Calculated properties

Task: estimate the r2SCAN meta-GGA result for Ir$_2$Si (Pnma).
Answer: theoretical band gap 0.0 eV